First-principles data

- HfSiC2 [R3m], (11-20) surface, 8.3 Å film: PET-OMAD-S (machine-learned potential) surface energy γ 1.5 J/m²
- ordered Hg0.5Zn0.5Te [P63mc], Te-site P (next to 1 Hg and 3 Zn), doped with 25% phosphorus: DFT-r2SCAN (remark: doubtful) calculated ε(lowest unoccupied) − ε(highest occupied) 0.000 eV